Calculated properties

With DFT-PBE, we obtain for HfWNb2Si4 [Pm] a density of electronic states g(E) within roughly 0.2 eV on either side of the Fermi level of 0.562 states/eV per atom.